DFT results

| compound | case | method | remark | Fermi contact term for ¹¹⁵In [MHz] | principal ¹¹⁵In hyperfine coupling constant of least magnitude [MHz] | intermediate-magnitude principal value of the ¹¹⁵In hyperfine tensor [MHz] | largest-magnitude eigenvalue of the In-115 hyperfine matrix [MHz] |
|---|---|---|---|---|---|---|---|
| low-density amorphous InGaZnO4 (4.75 g/cm³) | In atom (neighbours O at 2.07, 2.08, 2.09 and 2.15 Å; nearest metal Ga at 3.12 Å; 2.27 Å from the defect) at an O vacancy (charge +1; the missing O was bonded to 3 In; nearest metals In at 2.0 Å, In at 2.3 Å, In at 2.4 Å, Ga at 3.3 Å and Ga at 3.7 Å) | r²SCAN | not checked against measurements; a learned potential made the glass; this method's Ga and In couplings were 30 to 70% too small in two measured radicals; the isotropic part lacks core polarization; this form is never the stable one in HSE06 | 539 | 510 | 516 | 590 |
| amorphous phase of In-Ga-Zn-O with 3:2:1 cation stoichiometry | In atom (neighbours O at 2.09, 2.09, 2.12, 2.20 and 2.47 Å; nearest metal Ga at 3.07 Å; 2.7 Å from the defect) at an O vacancy (charge +1; the missing O was bonded to 3 In and 1 Ga; nearest metals In at 1.6 Å, Ga at 2.0 Å, In at 2.5 Å, In at 2.7 Å and Zn at 3.3 Å) | LAK on r2SCAN geometries | not checked against measurements; a learned potential made the glass; it may ionize in a larger cell; the isotropic part lacks core polarization; this form is never the stable one in HSE06 | 198 | 197 | 197 | 200 |